{"compound": "CaIn6Sn", "space_group": "P4/mmm, #123", "system": "Cd(In) (site 1 of 2), 1 out of 24", "method": "r2SCAN+D3(BJ)", "remark": "doubtful", "density of electronic states g(E) within roughly 0.4 eV on either side of the Fermi level [states/eV per atom]": 0.398}
{"compound": "TaW2MoAs6", "space_group": "Cm, #8", "system": "V(W)× (8-fold site), 30-atom host supercell", "method": "MS-B86bl", "density of electronic states g(E) within roughly 0.4 eV on either side of the Fermi level [states/eV per atom]": 0.427}
{"compound": "TiPt2Se3Te3", "space_group": "P3m1", "system": "I substituting for Te (site 1 of 3), 1 in 12", "method": "BEEF-vdW", "density of electronic states g(E) within roughly 0.4 eV on either side of the Fermi level [states/eV per atom]": 0.489, "spin polarization near the Fermi level [%]": 28.85, "net magnetic moment of the simulation cell (spin only) [μ_B]": 1.546}
{"compound": "CrIr3", "space_group": "Pm-3m, #221", "system": "Al(Cr), 1 out of 8", "method": "DFT (r2SCAN)", "density of electronic states g(E) within roughly 0.4 eV on either side of the Fermi level [states/eV per atom]": 0.706, "spin polarization near the Fermi level [%]": 28.24, "net magnetic moment of the simulation cell (spin only) [μ_B]": 8.933, "maximum atom-resolved spin moment [μ_B]": 2.462}
{"compound": "CaNiCu4", "space_group": "P-6m2, #187", "system": "Ca(i)×, 36-atom host supercell", "method": "DFT (r2SCAN)", "density of electronic states g(E) within roughly 0.4 eV on either side of the Fermi level [states/eV per atom]": 0.386}
{"compound": "Sr2Ag3InGa4", "space_group": "P-4m2", "system": "neutral In interstitial, 30-atom cell", "method": "r2SCAN+SOC", "density of electronic states g(E) within roughly 0.4 eV on either side of the Fermi level [states/eV per atom]": 0.372}
{"compound": "Zr3FeSi3", "space_group": "C2/m, #12", "system": "Ni(Si) (next to 3 Fe), 1 out of 18", "method": "DFT (r2SCAN)", "remark": "doubtful", "density of electronic states g(E) within roughly 0.4 eV on either side of the Fermi level [states/eV per atom]": 0.513, "spin polarization near the Fermi level [%]": -6.72, "net magnetic moment of the simulation cell (spin only) [μ_B]": 8.099, "maximum atom-resolved spin moment [μ_B]": 2.383}
{"compound": "rock-salt InAs", "space_group": "Fm-3m", "system": "Ru substituting for In, 1 in 16", "method": "DFT (r2SCAN)", "density of electronic states g(E) within roughly 0.4 eV on either side of the Fermi level [states/eV per atom]": 0.498}
{"compound": "Ba6RhSb2", "space_group": "P31m", "system": "neutral C interstitial, 27-atom cell", "method": "vdW-DF-C09", "density of electronic states g(E) within roughly 0.4 eV on either side of the Fermi level [states/eV per atom]": 0.669}
{"compound": "Pt3Cu4", "space_group": "R3, #146", "system": "V(Cu)× (site 1 of 2), 28-atom host supercell", "method": "r2SCAN+SOC", "density of electronic states g(E) within roughly 0.4 eV on either side of the Fermi level [states/eV per atom]": 0.678}
{"compound": "V2Mo2S4Te3Se", "space_group": "Pm", "method": "vdW-DF-cx", "density of electronic states g(E) within roughly 0.4 eV on either side of the Fermi level [states/eV per atom]": 0.342, "spin polarization near the Fermi level [%]": -27.92, "maximum atom-resolved spin moment [μ_B]": 0.775}
{"compound": "CaPd4In2Sn", "space_group": "R-3m, #166", "method": "MVS", "density of electronic states g(E) within roughly 0.4 eV on either side of the Fermi level [states/eV per atom]": 0.320}
{"compound": "YScAl4", "space_group": "F-43m, #216", "system": "Mg(Sc), 1 out of 8", "method": "hybrid DFT (HSE06)", "density of electronic states g(E) within roughly 0.4 eV on either side of the Fermi level [states/eV per atom]": 0.431}
{"compound": "Sc2Ir", "space_group": "Fd-3m, #227", "system": "Co(Ir), 1 out of 8", "method": "DFT (r2SCAN)", "density of electronic states g(E) within roughly 0.4 eV on either side of the Fermi level [states/eV per atom]": 0.791}
{"compound": "Y3RhAl3Sn2", "space_group": "P31m, #157", "system": "Y(i)×, 27-atom host supercell", "method": "optB88-vdW", "remark": "doubtful: a label or description may not fit the structure that was computed", "density of electronic states g(E) within roughly 0.4 eV on either side of the Fermi level [states/eV per atom]": 0.499}
{"compound": "Ba2Pt3ZnSi4", "space_group": "C222, #21", "system": "Sr(Ba), 1 out of 6", "method": "DFT (r2SCAN)", "density of electronic states g(E) within roughly 0.4 eV on either side of the Fermi level [states/eV per atom]": 0.426}